Simulation summary

crystal; space group; functional; result
TaNa3SeS3; R3m; r2SCAN+rVV10; "electron effective mass mn* (density of states) 4.4 m_0; CB effective density of states at 300 K 2.3e+20 cm^-3; energy separation to the next conduction band 0.00 eV; hole mass 10 m_0; valence-band density-of-states effective mass 15 m_0; effective valence band density of states (300 K) 1.4e+21 cm^-3"
AlBaIO6; P312; r2SCAN; "electron effective mass mn* (density of states) 0.66 m_0; CB effective density of states at 300 K 1.3e+19 cm^-3; energy separation to the next conduction band 3.49 eV; hole mass 5.5 m_0; valence-band density-of-states effective mass 15 m_0; effective valence band density of states (300 K) 1.5e+21 cm^-3"
Nb2CoMg2O8; C2/c; r2SCAN+U; "electron effective mass mn* (density of states) 5.6 m_0; CB effective density of states at 300 K 3.3e+20 cm^-3; energy offset of the next same-spin conduction band 0.00 eV; E_CBM(opposite spin) − E_CBM 0.25 eV; hole mass 7.3 m_0; valence-band density-of-states effective mass 4.2 m_0"
Ca2MgB2O6; R-3m; r2SCAN; "electron effective mass mn* (density of states) 0.63 m_0; CB effective density of states at 300 K 1.3e+19 cm^-3; energy separation to the next conduction band 0.57 eV; hole mass 1.2 m_0; valence-band density-of-states effective mass 1.6 m_0; effective valence band density of states (300 K) 4.9e+19 cm^-3"
Pb2AuI7; P-1; r2SCAN+rVV10; "electron effective mass mn* (density of states) 2.5 m_0; CB effective density of states at 300 K 1e+20 cm^-3; energy separation to the next conduction band 1.77 eV; hole mass 1.3 m_0; valence-band density-of-states effective mass 2.6 m_0; effective valence band density of states (300 K) 1e+20 cm^-3"
KCsIBr; R3m; r2SCAN+rVV10; "electron effective mass mn* (density of states) 0.37 m_0; CB effective density of states at 300 K 5.7e+18 cm^-3; energy separation to the next conduction band 1.55 eV; hole mass 3.7 m_0; valence-band density-of-states effective mass 5.8 m_0; effective valence band density of states (300 K) 3.5e+20 cm^-3"
LaTlS2; R-3m; r2SCAN+rVV10; "electron effective mass mn* (density of states) 5.5 m_0; CB effective density of states at 300 K 3.3e+20 cm^-3; energy separation to the next conduction band 0.11 eV; hole mass 0.45 m_0; valence-band density-of-states effective mass 0.46 m_0; effective valence band density of states (300 K) 7.8e+18 cm^-3"
Tl2Ni(SO4)2·6H2O; P21/c; r2SCAN+U; "electron effective mass mn* (density of states) 3.5 m_0; CB effective density of states at 300 K 1.6e+20 cm^-3; energy offset of the next same-spin conduction band 0.00 eV; E_CBM(opposite spin) − E_CBM 0.29 eV; hole mass 8.2 m_0; valence-band density-of-states effective mass 8.3 m_0"
potassium trichloronickelate(II); P63/mmc; r2SCAN+U; "electron effective mass mn* (density of states) 13 m_0; CB effective density of states at 300 K 1.2e+21 cm^-3; energy offset of the next same-spin conduction band 0.00 eV; hole mass 3.6 m_0; valence-band density-of-states effective mass 5.8 m_0; effective valence band density of states (300 K) 3.5e+20 cm^-3"
PuAc3Rb3O8; R-3m; r2SCAN; "electron effective mass mn* (density of states) 7.4 m_0; CB effective density of states at 300 K 5.1e+20 cm^-3; energy offset of the next same-spin conduction band 0.05 eV; E_CBM(opposite spin) − E_CBM 0.67 eV; hole mass 4.5 m_0; valence-band density-of-states effective mass 3.9 m_0"
Rb2SiP4O13; P-1; r2SCAN; "electron effective mass mn* (density of states) 0.52 m_0; CB effective density of states at 300 K 9.4e+18 cm^-3; energy separation to the next conduction band 0.56 eV; hole mass 17 m_0; valence-band density-of-states effective mass 13 m_0; effective valence band density of states (300 K) 1.1e+21 cm^-3"
Ba5Ta4O15; P-3m1; r2SCAN; "electron effective mass mn* (density of states) 1.7 m_0; CB effective density of states at 300 K 5.4e+19 cm^-3; energy separation to the next conduction band 0.04 eV; hole mass 3.4 m_0; valence-band density-of-states effective mass 2.9 m_0; effective valence band density of states (300 K) 1.2e+20 cm^-3"
K4CaU3S12; Im-3m; r2SCAN+rVV10; "electron effective mass mn* (density of states) 6.8 m_0; CB effective density of states at 300 K 4.4e+20 cm^-3; energy separation to the next conduction band 0.00 eV; hole mass 0.60 m_0; valence-band density-of-states effective mass 3.2 m_0; effective valence band density of states (300 K) 1.5e+20 cm^-3"
Ce2OC2N4; C2/c; r2SCAN; "electron effective mass mn* (density of states) 13 m_0; CB effective density of states at 300 K 1.1e+21 cm^-3; energy offset of the next same-spin conduction band 0.00 eV; E_CBM(opposite spin) − E_CBM 0.55 eV; valence-band density-of-states effective mass 28 m_0; effective valence band density of states (300 K) 3.7e+21 cm^-3"
low-temperature GaLiSi2O6 clinopyroxene; -; r2SCAN; "electron effective mass mn* (density of states) 0.46 m_0; CB effective density of states at 300 K 7.8e+18 cm^-3; energy separation to the next conduction band 1.76 eV; hole mass 7.2 m_0; valence-band density-of-states effective mass 12 m_0; effective valence band density of states (300 K) 1e+21 cm^-3"
K2UCl5; Pnma; r2SCAN+U; "electron effective mass mn* (density of states) 9.4 m_0; CB effective density of states at 300 K 7.2e+20 cm^-3; energy offset of the next same-spin conduction band 0.00 eV; E_CBM(opposite spin) − E_CBM 0.67 eV; valence-band density-of-states effective mass 21 m_0; effective valence band density of states (300 K) 2.4e+21 cm^-3"
Sc2S3; R-3m; r2SCAN+rVV10; "electron effective mass mn* (density of states) 2.3 m_0; CB effective density of states at 300 K 8.8e+19 cm^-3; energy separation to the next conduction band 0.91 eV; hole mass 0.79 m_0; valence-band density-of-states effective mass 3.0 m_0; effective valence band density of states (300 K) 1.3e+20 cm^-3"
SnInAuSe3; Cmcm; r2SCAN+rVV10; "electron effective mass mn* (density of states) 0.79 m_0; CB effective density of states at 300 K 1.8e+19 cm^-3; energy separation to the next conduction band 0.48 eV; hole mass 0.35 m_0; valence-band density-of-states effective mass 0.66 m_0; effective valence band density of states (300 K) 1.3e+19 cm^-3"
Gd2GeI2; P-3m1; r2SCAN+rVV10; "electron effective mass mn* (density of states) 1.2 m_0; CB effective density of states at 300 K 3.2e+19 cm^-3; energy offset of the next same-spin conduction band 0.00 eV; hole mass 1.3 m_0; valence-band density-of-states effective mass 2.0 m_0; effective valence band density of states (300 K) 7.3e+19 cm^-3"
TcLi2Br6; R-3; r2SCAN+rVV10; "electron effective mass mn* (density of states) 6.5 m_0; CB effective density of states at 300 K 4.2e+20 cm^-3; energy offset of the next same-spin conduction band 0.01 eV; hole mass 4.5 m_0; valence-band density-of-states effective mass 6.4 m_0; effective valence band density of states (300 K) 4.1e+20 cm^-3"
K2Na2Sm4Nb2O13; C2/c; r2SCAN; "electron effective mass mn* (density of states) 13 m_0; CB effective density of states at 300 K 1.2e+21 cm^-3; energy separation to the next conduction band 0.00 eV; hole mass 3.6 m_0; valence-band density-of-states effective mass 5.5 m_0; effective valence band density of states (300 K) 3.3e+20 cm^-3"
PuAuRbSe3; Cmcm; r2SCAN+rVV10; "electron effective mass mn* (density of states) 7.4 m_0; CB effective density of states at 300 K 5e+20 cm^-3; energy offset of the next same-spin conduction band 0.00 eV; hole mass 1.9 m_0; valence-band density-of-states effective mass 3.0 m_0; effective valence band density of states (300 K) 1.3e+20 cm^-3"
ZrCdRbF7; Cmcm; r2SCAN; "electron effective mass mn* (density of states) 0.63 m_0; CB effective density of states at 300 K 1.2e+19 cm^-3; energy separation to the next conduction band 0.57 eV; hole mass 22 m_0; valence-band density-of-states effective mass 18 m_0; effective valence band density of states (300 K) 1.9e+21 cm^-3"
TaURbS6; P312; r2SCAN+rVV10; "electron effective mass mn* (density of states) 24 m_0; CB effective density of states at 300 K 2.9e+21 cm^-3; energy separation to the next conduction band 0.00 eV; hole mass 1.4 m_0; valence-band density-of-states effective mass 2.4 m_0; effective valence band density of states (300 K) 9.1e+19 cm^-3"